rutile GeO2 [P42/mnm], substitutional Te on the Ge site (TeGe), 1 in every 16 substituted; HSE; lattice constant a 4.448 Å; lattice constant c 2.902 Å; mean distance from the doped site to its 6 nearest neighbours 2.087 Å; change in volume per atom 3.228 %
Ni2PdSc3 [P4/mmm]; r²SCAN; lattice constant a 3.184 Å; lattice constant c 9.670 Å; density 6.074 g/cm³; mean distance to the nearest neighbour 2.747 Å; shortest distance between two atoms 2.723 Å
Zn2MoHf2 [Cmmm], substitutional Ti on the Mo site (TiMo), 1 in every 7 substituted; r²SCAN; lattice constant a 3.741 Å; lattice constant b 14.30 Å; lattice constant c 3.311 Å; mean distance from the doped site to its 10 nearest neighbours 2.972 Å; change in volume per atom 0.084 %
Ta4AlGe [I422]; r²SCAN; lattice constant a 6.287 Å; lattice constant c 5.113 Å